Compound	Case	Method	Remark	Change in adsorption energy from the clean surface (positive if weaker) [eV]
N2H4 adsorbed on Ru(0001) precovered with 5.9 O per nm²	1.02 nm² cell	RPBE//rev-vdW-DF2	the same calculation in rev-vdW-DF2 missed its lab check on clean surfaces	-0.10
CH3CH2OH adsorbed on Mo(110) precovered with 2.9 (CH3)3CN per nm²	1.75 nm² cell	r²SCAN+rVV10//rev-vdW-DF2	the same calculation in rev-vdW-DF2 missed its lab check on clean surfaces; the clean surface's cell may differ in width	0.32